Computed values

When Be2TeO (Cmmm) is calculated with DFT-LDA, the enthalpy of formation is -1.26 eV per atom.

We ran SCAN on CuNiScLa (Amm2) (in the LaYNiCu lattice) and found that its mean density of states in a window of roughly ±0.2 eV centred on EF is 0.866 states/eV per atom.

We ran r²SCAN+rVV10 on HgGeS (P3m1) ((0001) biaxial strain, ε∥ = +2.4%, ε⊥ = 0) and found that its mean distance to the closest neighbouring atom is 2.793 Å, its shortest Ge–neighbor distance in the first coordination shell is 2.429 Å and its longest Ge bond length in the first coordination shell is 2.429 Å.

We ran WC on Ni2HfSi2 (I4/mmm) and found that its mean density of states in a window of roughly ±0.2 eV centred on EF is 0.525 states/eV per atom.